Within DFT (r2SCAN), Pd4Ni5 (I4/m) is found to have an average volume per atom of 12.9 Å³ per atom.